Computed values

r2SCAN gives BaRh2Sb2 in P4/nmm, tetragonal a plasma frequency ωp of 3.86 eV, a √⟨v_F²⟩ of 4.55 ×10⁵ m/s, a ρλ of 15.6 ×10⁻¹⁶ Ω m², a minimum plasma frequency of 2.27 eV, a maximum Drude plasma frequency of 4.45 eV and a resistivity–mean free path product along the best axis of 11.5 ×10⁻¹⁶ Ω m².

r2SCAN gives AcPtAl2Ge in I4mm an electric field gradient (EFG) Vzz at actinium nuclei of 11.6 ×10²¹ V/m², an EFG asymmetry (Ac) of 0.00, an electric field gradient (EFG) Vzz at aluminum nuclei of 3.54 ×10²¹ V/m², an EFG asymmetry (Al) of 0.51, a magnitude of the Al quadrupole coupling constant of 12.6 MHz and a highest NQR transition frequency for Al of 3.60 MHz.

r2SCAN predicts that Sc2ZnSb in Amm2, orthorhombic has a density of states at the Fermi energy of 0.67 per eV per atom.

r²SCAN+rVV10 predicts that U3ZrSb5 in P63/mcm, hexagonal has a shortest Zr–Sb distance of 2.95 Å, a shortest Sb–Sb bond length of 3.11 Å and a shortest U–Sb distance of 3.20 Å.

r²SCAN+rVV10 predicts that LiCuZrTe3 in C2/m, monoclinic has a magnitude of the Cu quadrupole coupling constant of 20.8 MHz, a highest NQR transition frequency for Cu of 10.7 MHz, an electric field gradient (EFG) Vzz at zirconium nuclei of -4.79 ×10²¹ V/m², an EFG asymmetry (Zr) of 0.17, a magnitude of the Zr quadrupole coupling constant of 20.4 MHz and a highest NQR transition frequency for Zr of 6.08 MHz.

r²SCAN+rVV10 gives CsK2Au3P2 in R-3m, rhombohedral a Cs 5p PDOS per atom integrated over occupied states of 6.0, an occupied Cs 5p band center relative to the valence band maximum of -9.25 eV, a K 3p PDOS per atom integrated over occupied states of 6.0, an occupied K 3p band center relative to the valence band maximum of -14.53 eV, an Au 5d PDOS per atom integrated over occupied states of 9.7 and an occupied Au 5d band center relative to the valence band maximum of -3.80 eV.

r2SCAN gives CaNi2Ga5 in Immm, orthorhombic an imaginary part of the interband dielectric function at 3 eV of 14 and an imaginary part of the interband dielectric function at 5 eV of 7.9.

r2SCAN gives Y4Pd15Sn in P4/mmm, tetragonal an Y 4d PDOS per atom integrated over occupied states of 2.0, an Y 4d-band center vs. EF (occupied states) of -2.77 eV, a Pd 4d PDOS per atom integrated over occupied states of 9.4, a Pd 4d-band center vs. EF (occupied states) of -2.61 eV, a Sn 5s PDOS per atom integrated over occupied states of 1.4 and a Sn 5s-band center vs. EF (occupied states) of -7.56 eV.